First-principles data

With r2SCAN, we obtain for Ca2Al5 intermetallic (C2/m, monoclinic) a volume-specific absorption cross-section σ_abs/V of a small sphere in H₂O (400–700 nm) of 10 μm²/μm³ and a volume-specific absorption cross-section σ_abs/V of a small sphere in H₂O (700–1350 nm) of 4.1 μm²/μm³.

Calculations on Ni3Si (nickel silicide) (Pmmn, orthorhombic) with r2SCAN yield a volume-specific absorption cross-section σ_abs/V of a small sphere in H₂O (400–700 nm) of 21 μm²/μm³ and a volume-specific absorption cross-section σ_abs/V of a small sphere in H₂O (700–1350 nm) of 4.9 μm²/μm³.

Calculations on Zr3Pd2N (zirconium palladium nitride) (Cmmm, orthorhombic) with r2SCAN yield a volume-specific absorption cross-section σ_abs/V of a small sphere in H₂O (400–700 nm) of 16 μm²/μm³ and a volume-specific absorption cross-section σ_abs/V of a small sphere in H₂O (700–1350 nm) of 5.5 μm²/μm³.

With r2SCAN, we obtain for SrCu5As2 (Immm) a volume-specific absorption cross-section σ_abs/V of a small sphere in H₂O (400–700 nm) of 16 μm²/μm³ and a volume-specific absorption cross-section σ_abs/V of a small sphere in H₂O (700–1350 nm) of 12 μm²/μm³.